{"formula": "α-cristobalite SiO2(101) with a single-silanol density of 4.9 nm⁻²", "case": "band of the Zn-C stretch of CH2 bonded to C and Zn (mixed with the bend of OH bonded to Hf and Si; one mode per cell) at the reacting site after the step Hf-O-H* + ZnEt2 → Hf-O-ZnEt* + C2H6 (earlier: HfCl4 binds at O-H and loses Cl as HCl, then H2O replaces the grafted group's Cl with OH, releasing HCl (three times)), supercell cross-section 1.6 nm²", "xc": "r2SCAN+rVV10", "remark": "the product may have lower forms", "mean length of the stretching bonds [Å]": 1.921, "Cartesian force constant between the bond's two atoms (along the bond) [eV/Å²]": 12.2}
{"formula": "gaseous ScCl2(NHtBu)", "case": "name: (tert-butylamido)dichloroscandium", "xc": "binary-encounter-Bethe (BEB) theory on Hartree-Fock orbitals with an ωB97M-V threshold", "remark": "not checked against measurements", "total electron-impact ionization cross section at 10 eV [Å²]": 0.118, "total electron-impact ionization cross section at 12 eV [Å²]": 0.404, "total electron-impact ionization cross section at 15 eV [Å²]": 2.49, "total electron-impact ionization cross section at 20 eV [Å²]": 7.54, "total electron-impact ionization cross section at 30 eV [Å²]": 14.6, "total electron-impact ionization cross section at 50 eV [Å²]": 20.5}